Simulation summary

* InPd4Sb3, thin (010)-oriented layer, around 11 Å in thickness, indices relative to the ordered structure's axes, outermost Sb exchanged for P: hybrid DFT (HSE06) DOS within ~0.2 eV of E_F 0.302 states/eV per atom
* rhombohedral ordered Ga0.5Al0.5P0.125As0.875 in No. 146, neutral Vac_As (site 1 of 3), 32-atom simulation cell, with respect to the elemental phases: SG4 (remark: doubtful: it includes the strain energy of another functional's geometry) ΔE_f 2.32 eV